Simulation summary

Compound  Symmetry  Case  Method  Remark  Substitutional energy [eV]
BiLa3O6  R-3  Pr dopant on a La site (Pr_La), substituted fraction x = 1/12  PET-OMat-S (machine-learned potential)  -  0.34
Sn2AlNb5  C2/c  Hf dopant on a Nb site (Hf_Nb) (15-fold site), substituted fraction x = 1/20  r2SCAN+SOC  doubtful: it includes the strain energy of another functional's geometry  -0.29
MoWTaN3  P3  Sb dopant on a Mo site (Sb_Mo), substituted fraction x = 1/6  DFT-HSE06  doubtful: it includes the strain energy of another functional's geometry  3.38
Sn3Ge5Si4  Cm  In substituting for Sn (next to 3 Ge and 1 Sn), 1 in 9  DFT (LDA)  doubtful: it includes the strain energy of another functional's geometry  0.33
Ni3NbCa2As4  C222  Sc dopant on a Ca site (Sc_Ca), substituted fraction x = 1/6  DFT-r2SCAN  -  0.42
ZrSSe  P3m1  As dopant on a Se site (As_Se) (site 5 of 5), substituted fraction x = 1/15  HSE06+D3(BJ)  doubtful: it includes the strain energy of another functional's geometry  2.45
SnHgAg2STe3  Cm  Pb dopant on a Sn site (Pb_Sn), substituted fraction x = 1/4  r2SCAN+rVV10  -  0.56
TiHfCN  P4mm  Zr substituting for Ti (next to 5 C and 1 N), 1 in 12  r2SCAN+SOC  doubtful: it includes the strain energy of another functional's geometry  0.03
Ca2AgGa3Ge4  C222  Sn substituting for Ga (4-fold site), 1 in 9  MACE-MPA-0 (machine-learned potential)  doubtful  0.45
Pd9Y2Te  P4/mmm  Sc dopant on an Y site (Sc_Y), substituted fraction x = 1/4  DFT-HSE06  doubtful: it includes the strain energy of another functional's geometry  0.07
SnGe3Se8  C2  I dopant on a Se site (I_Se) (site 4 of 4), substituted fraction x = 1/24  PET-OMat-S (machine-learned potential)  -  0.43
Na2LiAu3  P63/mmc  Ag substituting for Na, 1 in 12  DFT-r2SCAN  -  0.65
ZnCa  R-3m  Ni dopant on a Zn site (Ni_Zn), substituted fraction x = 1/14  DFT-PBEsol  -  0.14
Sn2NiRuTa2  I-42d  Os dopant on a Ru site (Os_Ru), substituted fraction x = 1/4  DFT-r2SCAN  -  0.15
WTi7C6N2  Pm  Pb dopant on a Ti site (Pb_Ti) (site 1 of 7), substituted fraction x = 1/14  DFT-r2SCAN  doubtful: two programs disagree under PBEsol  9.44
Ga2In3Sc3N8  Pm  Al dopant on an In site (Al_In) (site 3 of 3), substituted fraction x = 1/6  r2SCAN+SOC  doubtful: it includes the strain energy of another functional's geometry  -2.81
GaMo4Se8  F-43m  Fe dopant on a Ga site (Fe_Ga), substituted fraction x = 1/4  DFT-PBEsol  -  1.62
ZnAu3Y4  P4/mmm  Ni dopant on a Zn site (Ni_Zn), substituted fraction x = 1/4  DFT-PBEsol  -  0.18
delta-Al3Ni2  P-3m1  As substituting for Ni, 1 in 18  N12  -  2.00
wolframite-type magnesium tungstate  -  Re dopant on a Mg site (Re_Mg), substituted fraction x = 1/4  vdW-DF-cx  doubtful: it includes the strain energy of another functional's geometry  6.31
Al6Ag  R-3m  Pb dopant on an Ag site (Pb_Ag), substituted fraction x = 1/4  DFT-PBEsol  -  1.54
Al5AgCoRu3  Cm  Pd dopant on a Ru site (Pd_Ru) (next to 1 Ag, 7 Al, 2 Co and 4 Ru), substituted fraction x = 1/9  DFT-r2SCAN  -  0.22
chalcopyrite zinc tin phosphide  -  Ti dopant on a Zn site (Ti_Zn), substituted fraction x = 1/8  DFT-HSE06  doubtful: it includes the strain energy of another functional's geometry  0.04
Cu3AsS4  P-43m  W substituting for As, 1 in 4  DFT (LDA)  doubtful: it includes the strain energy of another functional's geometry  -0.94